Computed values

Calculations on the (321) face of Co<sub>3</sub>Ge<sub>4</sub>Si<sub>3</sub> (Im-3m, cubic) (spin-paired calculation) with DFT-r2SCAN yield a γ<sub>surf</sub> of 1.11 J/m^2. With DFT-r2SCAN, we obtain for the (121) surface of orthorhombic LaInO3 (Pnma) a γ<sub>surf</sub> of 1.16 J/m^2. Calculations on the (111) surface of Sr4Bi3Te (Im-3m) with r²SCAN+rVV10 yield a γ<sub>surf</sub> of 0.43 J/m^2. Calculations on the (010) surface of LiBe5NOF12 (Cm) with r²SCAN+rVV10 (remark: perhaps lowered by a distortion) yield a γ<sub>surf</sub> of 0.34 J/m^2. Calculations on the (11-20) face of NF<sub>3</sub> (P6<sub>3</sub>mc, hexagonal) with r²SCAN+rVV10 yield a γ<sub>surf</sub> of 0.08 J/m^2. With r²SCAN+U, we obtain for the (10-17) face of PtFe<sub>2</sub>MgO<sub>6</sub> (R3, rhombohedral) (remark: may be polar) a γ<sub>surf</sub> of 1.68 J/m^2. Calculations on the (112) face of Ni<sub>2</sub>LaB<sub>2</sub>C (I4/mmm, tetragonal) (spin-paired calculation) with DFT-r2SCAN yield a γ<sub>surf</sub> of 1.31 J/m^2. With DFT-r2SCAN, we obtain for the (110) facet of CoNiPtSi6 (Imm2, #44) (spin-paired calculation) a γ<sub>surf</sub> of 1.19 J/m^2. With DFT-r2SCAN, we obtain for the (021) surface of imiterite (Ag2HgS2) (P21/c) a γ<sub>surf</sub> of 0.31 J/m^2. Calculations on the (110) surface of La4HfTiNb2O6N6 (P1) with DFT-r2SCAN (remark: perhaps lowered by a distortion) yield a γ<sub>surf</sub> of 1.40 J/m^2. With DFT-r2SCAN, we obtain for the (10-11) face of Sc<sub>3</sub>KTe<sub>4</sub> (R-3m, rhombohedral) a γ<sub>surf</sub> of 0.52 J/m^2. Calculations on the (01-12) face of Nb<sub>2</sub>ScN<sub>2</sub>H (P-3m1, trigonal) with DFT-r2SCAN yield a γ<sub>surf</sub> of 2.12 J/m^2. Calculations on the (20-23) face of Tc<sub>4</sub>ZrSc (P6<sub>3</sub>mc, hexagonal) with DFT-r2SCAN yield a γ<sub>surf</sub> of 2.66 J/m^2. With DFT-r2SCAN, we obtain for the (10-14) surface of calcite-type AlBO3 (R-3c) a γ<sub>surf</sub> of 1.06 J/m^2. Calculations on the (01-13) face of SnHg<sub>2</sub> (P-3m1, trigonal) with r²SCAN+rVV10 (remark: perhaps lowered by a distortion) yield a γ<sub>surf</sub> of 0.47 J/m^2. Calculations on the (011) face of SOF<sub>2</sub> (P2<sub>1</sub>, monoclinic) with r²SCAN+rVV10 (remark: may be polar) yield a γ<sub>surf</sub> of 0.23 J/m^2. Calculations on the (001) face of Si<sub>2</sub>CTe (P-42<sub>1</sub>m, tetragonal) with DFT-r2SCAN yield a γ<sub>surf</sub> of 0.05 J/m^2. Calculations on the (001) face of Mo<sub>3</sub>Ta (Immm, orthorhombic) with DFT-r2SCAN yield a γ<sub>surf</sub> of 3.03 J/m^2. With r²SCAN+rVV10, we obtain for the (110) face of TiSeS (F-43m, cubic) a γ<sub>surf</sub> of 0.72 J/m^2. With DFT-r2SCAN, we obtain for the (211) face of Ag<sub>4</sub>Mg<sub>8</sub>Ca (I4/mmm, tetragonal) a γ<sub>surf</sub> of 0.90 J/m^2. Calculations on the (10-10) face of IrLi<sub>2</sub>Si<sub>3</sub> (P6<sub>3</sub>/mmc, hexagonal) with DFT-r2SCAN yield a γ<sub>surf</sub> of 1.02 J/m^2. With DFT-r2SCAN, we obtain for the (111) face of Ru<sub>3</sub>VC (Pm-3m, cubic) a γ<sub>surf</sub> of 2.16 J/m^2. Calculations on the (10-10) face of Ni<sub>3</sub>Ti (P6<sub>3</sub>/mmc, hexagonal) (spin-paired calculation) with DFT-r2SCAN yield a γ<sub>surf</sub> of 2.54 J/m^2. With DFT-r2SCAN, we obtain for the (12-3) face of ordered Ga<sub>0.5</sub>Al<sub>0.5</sub>Sb<sub>0.8</sub>As<sub>0.2</sub> (P2, monoclinic) a γ<sub>surf</sub> of 0.63 J/m^2.